Within HSE06 on r2SCAN geometries, Re-doped β-Ga2O3 (C2/m, 8.33% of Ga sites substituted, 3.2×10²¹ cm⁻³) (neutral dopant in a periodic supercell, site coordinated by 6 O, undoped r2SCAN lattice parameters, without SOC) (remark: not checked against measurements) is found to have a computed second-lowest majority-spin in-gap impurity band, mean energy above the VBM of 3.29 eV, a computed E_min − E_VBM of the second-lowest majority-spin impurity band in the gap of 3.12 eV, a computed E_top − E_VBM of the second-lowest majority-spin impurity band in the gap of 3.40 eV, a filling of the second-lowest majority-spin impurity band in the gap of 100 %, a fraction of the second-lowest majority-spin impurity band in the gap localized on Re of 82 % and a fraction of the second-lowest majority-spin in-gap impurity band localized on the neighbors of Re of 9 %.

Pmc21 MgZnO2 doped with 1.3×10^21 cm^-3 Mo on Mg sites (6.25% substitution) (ordered alloy, periodic array of neutral dopants, at the undoped r2SCAN lattice, site symmetry 1, no spin-orbit coupling) was studied in HSE06 on r2SCAN geometries (remark: not checked against measurements; another form is close in energy, and other methods may prefer it), where its computed second-lowest majority-spin in-gap impurity band, mean energy above the VBM equals 2.97 eV, its computed E_min − E_VBM of the second-lowest majority-spin impurity band in the gap equals 2.94 eV, its computed E_top − E_VBM of the second-lowest majority-spin impurity band in the gap equals 2.98 eV, its filling of the second-lowest majority-spin impurity band in the gap equals 100 %, its fraction of the second-lowest majority-spin impurity band in the gap localized on Mo equals 70 % and its fraction of the second-lowest majority-spin in-gap impurity band localized on the neighbors of Mo equals 22 %.

V-doped β-Ga2O3 (C2/m, 8.33% of Ga sites substituted, 3.2×10²¹ cm⁻³) (neutral dopant in a periodic supercell, site coordinated by 6 O, undoped r2SCAN lattice parameters, without SOC) was studied in DFT-r2SCAN (remark: not checked against measurements), where its computed second-lowest majority-spin in-gap impurity band, mean energy above the VBM equals 2.31 eV, its computed E_min − E_VBM of the second-lowest majority-spin impurity band in the gap equals 2.26 eV, its computed E_top − E_VBM of the second-lowest majority-spin impurity band in the gap equals 2.37 eV, its filling of the second-lowest majority-spin impurity band in the gap equals 100 %, its fraction of the second-lowest majority-spin impurity band in the gap localized on V equals 84 % and its fraction of the second-lowest majority-spin in-gap impurity band localized on the neighbors of V equals 9 %.

MgZnO2 (Pmc21) with W on 12.5% of the Zn sites (2.6×10²¹ cm⁻³) (ordered alloy, periodic array of neutral dopants, at the undoped r2SCAN lattice, site symmetry m, no spin-orbit coupling) was studied in HSE06 on r2SCAN geometries (remark: not checked against measurements; the host is distorted throughout the cell; another form is close in energy, and other methods may prefer it; the valence band edge is ill-defined), where its computed second-lowest majority-spin in-gap impurity band, mean energy above the VBM equals 2.87 eV, its computed E_min − E_VBM of the second-lowest majority-spin impurity band in the gap equals 2.81 eV, its computed E_top − E_VBM of the second-lowest majority-spin impurity band in the gap equals 2.92 eV, its filling of the second-lowest majority-spin impurity band in the gap equals 100 %, its fraction of the second-lowest majority-spin impurity band in the gap localized on W equals 72 % and its fraction of the second-lowest majority-spin in-gap impurity band localized on the neighbors of W equals 15 %.